Simulation summary

amorphous InGaZnO4, O atom (bonded to 1 In, 1 Ga and 2 Zn; 2.87 Å from the defect) at an O vacancy (charge +2; the missing O was bonded to 1 In, 1 Ga and 2 Zn; nearest metals Zn at 2.2 Å, Zn at 2.4 Å, In at 2.4 Å, Ga at 3.0 Å and In at 3.6 Å)
functional: LAK on r²SCAN geometries
remark: such values missed their lab check; a learned potential made the glass; includes a lasting rearrangement of the glass
¹⁷O quadrupole coupling constant (C_Q): 2.45 MHz